Simulation summary

GeBiSbTe₄ (R3m, #160) by SCAN (remark: doubtful: it includes the strain energy of another functional's geometry) => E_form -0.09 eV/atom